Computed values

PBE0-D3(BJ)//ωB97X-D3(BJ) run on gas-phase dissociation AlH(OiPr) → AlH + OiPr (remark: not checked against measurements) finished: bond cleavage energy at 0 K = 3.46 eV
hybrid DFT (HSE06) run on Ca-doped polar orthorhombic HfO2 (Pca2₁) with Ca on 6.25% of cation sites and charge-compensating vacancies on 3.12% of O sites, stress-free, one quasi-random Hf30Ca2O62 cell finished: mean static dielectric constant at fixed strain = 20.7, static k value along the long a-axis at fixed strain = 18.6, ε22(0), electronic plus ionic, at fixed strain = 21.3, static dielectric constant along the polar c axis at fixed strain = 22.1
a collision-limit estimate on ωB97M-V//PBE0-D3(BJ) run on the gas-phase reaction RhCp(CO)(PMe3) → RhCp(PMe3) + CO (remark: not checked against measurements; unsure, as CCSD(T) disagrees; a ground state's spin is unsure) finished: common logarithm of an upper bound on the high-pressure-limit rate constant in s⁻¹ at 200 °C = -6.6, common logarithm of an upper bound on the high-pressure-limit rate constant in s⁻¹ at 300 °C = -2.2, common logarithm of an upper bound on the high-pressure-limit rate constant in s⁻¹ at 400 °C = 0.9
PBE0-D3(BJ)//ωB97X-D3(BJ) run on the gas-phase dissociative electron attachment e⁻ + CoCp(CNMe) → CoCp⁻ + CNMe, CNMe: methyl isocyanide (remark: not checked against measurements; a structure keeps a stray imaginary mode) finished: thermochemical onset at 0 K = 1.32 eV
r²SCAN+rVV10 run on hydrogenated amorphous SiC with 42 atomic percent hydrogen (simulated as Si40C44H60), reaction Si-Si + H2 → Si-H + H-Si of one molecule with one Si-Si bond, at one 2.49 Å bond picked for a low product, with the attacked Si bonded to 3 C and 1 Si, and the leaving Si to 1 H, 2 C and 1 Si at angles of 96°, 107° and 119° to the bond (remark: barely checked against measurements; the glass is a bond-switching model; other bonds change too; probably about 0.2 eV too low, to judge by coupled cluster on molecules) finished: E(TS) − E(free molecule) − E(empty glass) = 1.94 eV, E_act with respect to the molecule's most favorable state next to the bond = 0.79 eV
CCSD(T)//ωB97X-D3(BJ) run on electron-induced loss of a singly charged chlorine cation from gas-phase SnHCl2 leaving neutral SnHCl and 2 free electrons (remark: not checked against measurements) finished: thermochemical onset at 0 K = 15.28 eV
DFT (r2SCAN) run on amorphous Ga-Zn oxide (Ga:Zn = 1:5), O atom (neighbours Zn at 1.86 Å (which has 3 O), Zn at 1.91 Å (4 O), Zn at 1.97 Å (4 O); 2.17 Å from the defect) at an O vacancy holding one H (charge 0; as H on metal; the missing O was bonded to 1 Ga and 3 Zn; nearest metals Ga at 1.7 Å, Zn at 2.2 Å, Zn at 2.3 Å, Zn at 2.7 Å and Zn at 3.3 Å) (remark: a learned potential made the glass; it may ionize in a larger cell; this form is never the stable one in HSE06) finished: s contribution to the local spin moment in the PAW sphere = 0.005 electrons, p spin population ρp inside the atom's PAW sphere = 0.106 electrons
rev-vdW-DF2 run on marcasite-type ruthenium diphosphide (remark: not checked against measurements) finished: formation energy from the elements (from solid Ru and black phosphorus) = -0.63 eV/atom
ωB97X-D3(BJ) run on gaseous Zn(NEtMe)⁻, singlet, anion of: (ethylmethylamido)zinc finished: distance between Zn and N = 2.054 angstrom
a mean-field microkinetic model on RPBE//rev-vdW-DF2 (worse than guessing on published processes) run on thermal ALD of Ru on Ru(10-15) from Ru(C2H5)Cp(CO)2, then O3, then H2, doses: 10 Pa for 2 s then 100 Pa for 10 s then 100 Pa for 10 s, with 5 s purges (remark: this model missed its lab check; every site acts as a step edge in the model; the precursor already loosens a ligand as it lands; the model has no sink for the precursor's carbon, so any that stays limits growth; no sign that the precursor is stable; near this end, etching may be this functional's error) finished: upper temperature limit of the ALD window (scanned from 50 to 400 °C) = 250 °C
HSE06 on r²SCAN+rVV10 geometries run on GaN in the layered hexagonal phase, with the layers constrained to be flat, clamped to the wurtzite phase's (0001) plane at -3% biaxial strain (remark: this method missed its lab check) finished: theoretical energy band gap = 2.85 eV
DD-PBE0 on r²SCAN geometries run on thallium interstitial in amorphous InGaZnO4, charge +1, mean over cells (remark: not checked against measurements; a learned potential made the glass; charge or spin leaves the guest in some cells; an electronic state is unsure; a lower path may be missing) finished: overall barrier to travel 10 Å from the most stable position = 2.55 eV